Within scalar-relativistic Hartree-Fock, an isolated system of one neutral krypton atom and one neutral tungsten atom (lowest-lying state found, measured from the free-atom dissociation limit) (remark: not checked against measurements) is found to have an energy relative to the separated atoms at R = 0.35 Å of 9075.0 eV, an energy relative to the separated atoms at R = 0.4 Å of 6215.9 eV, an energy relative to the separated atoms at R = 0.45 Å of 4390.1 eV, an energy relative to the separated atoms at R = 0.5 Å of 3144.7 eV, an energy relative to the separated atoms at R = 0.6 Å of 1646.9 eV and an energy relative to the separated atoms at R = 0.7 Å of 929.5 eV. Within r²SCAN, an O atom (bonded to 2 In and 2 Zn; 2.83 Å from the defect) at an O vacancy holding two H (charge 0; as two H on metals; the missing O was bonded to 2 In and 2 Zn; nearest metals In at 2.1 Å, Zn at 2.2 Å, Zn at 2.3 Å, In at 2.3 Å and Zn at 3.3 Å) in a-InZnO (In:Zn = 2:1) (remark: such values missed their lab check; a learned potential made the glass) is found to have a ¹⁷O QCC (C_Q) of -1.54 MHz and an electric field gradient asymmetry parameter of 0.79. *CH₃OH + *O → *CH₃O + *OH on Ru(101̄1) was studied in r2SCAN+rVV10//rev-vdW-DF2 (remark: not checked against measurements), where its reaction energy with each species adsorbed separately equals -0.47 eV. N on O's site in amorphous Ga-Zn oxide (Ga:Zn = 1:2) (at an O site originally bonded to Ga at 1.86 Å, Ga at 1.87 Å, Zn at 2.00 Å, Fermi level at the conduction band minimum, against ½N2 and ½O2) was studied in HISS (remark: a learned potential made the glass; not checked against measurements, and a related check on crystals missed; one site in one model), where its formation energy in charge state +1 equals 6.26 eV and its formation energy in charge state -1 equals 3.02 eV. A germanium substitutional on zinc in dizinc stannate (Zn₂SnO₄) (space group P4₁22) (at the 4a Wyckoff position with 6 O nearest neighbours, average distance 2.13 Å) was studied in DD-RSH-CAM, where its nearest-neighbour Ge–O distance, charge state +2 equals 1.88 Å and its displacement of Ge from the lattice site in charge state +2 equals 0.07 Å. Within r2SCAN+rVV10, a gain peak (mostly the N-C stretch of CH2 bonded to C and N) in the infrared difference spectrum (after less before, reacting groups only, field normal to the surface, 20 cm-1 line width) of the step Si-H* + Hf(NEtMe)4 → Si-Hf(NEtMe)3* + HNEtMe on Si(111):H with one H on every atop site (1.2 nm² surface cell) (remark: not checked against measurements; this method's intensities are noisy on Si and Ge, and weak ones by twofold or more; the product may have lower forms) is found to have a gain in integrated IR intensity per cell, taken as that of one line of matching height of 13 km/mol. A surface O atom (bonded to H and Si, and to Mg of the adsorbate; level with the adsorbate-free surface's top heavy atom; one of 2 alike) beside intact adsorbed MgCp2 on amorphous SiO₂ with 4.1 OH groups/nm² (adsorption density 0.69 nm⁻²) was studied in r2SCAN+rVV10 (remark: one small patch, and a learned potential made the glass; the surface is metastable, as it has a lower form; partly dissociated, with a bond stretched by over 18%), where its d_O-H equals 1.01 Å, its d_O-Si equals 1.61 Å and its distance from surface O to the bonded Mg atom of the adsorbate equals 2.04 Å. Ga(CH₃)₃ + HCl → Ga(CH₃)₂Cl + CH₄ (gas-phase protonolysis) was studied in transition-state theory with Eckart tunneling on r2SCAN-D4//ωB97X-D3(BJ) (remark: the same calculation in ωB97M-V missed its lab check on rates), where its log10 k_HPL at 100 °C (k in cm³/molecule/s) equals -12.8, its log10 k_HPL at 200 °C (k in cm³/molecule/s) equals -12.8, its log10 k_HPL at 300 °C (k in cm³/molecule/s) equals -12.8 and its log10 k_HPL at 400 °C (k in cm³/molecule/s) equals -12.7.